Simulation summary

[DFT (r2SCAN)] Ti6GaSi (P-6m2), Al substituting for Si, 1 in 6: substitution energy = 0.74 eV
[DFT (r2SCAN)] Bi6TeO12 (#148), Zr(Bi), 1 in 12: substitution energy = -5.52 eV
[hybrid DFT (HSE06)] V2WMoSi8 (#10), Ga(Si) (next to 1 Mo, 5 Si, 2 V and 2 W), 1 in 16 (remark: doubtful: it includes the strain energy of another functional's geometry): substitution energy = 1.01 eV
[DFT (r2SCAN)] orthorhombic Cu2ZnSiS4, Cd(Si), 1 in 4: substitution energy = 1.68 eV
[PET-OMat-S (machine-learned potential)] Ca2AgAl7 (#99), Li(Ag), 1 in 4: substitution energy = 0.57 eV
[DFT (r2SCAN)] D024 TiPt3 (#194), Na(Ti) (site 2 of 2), 1 in 8: substitution energy = 2.42 eV
[PET-OMAD-S (machine-learned potential)] ScHf2Pt9 (P4/mmm), Y substituting for Hf, 1 in 8: substitution energy = 0.38 eV
[PET-OMat-S (machine-learned potential)] FeNiAl2 (P4/mmm), Au substituting for Ni, 1 in 8: substitution energy = 0.81 eV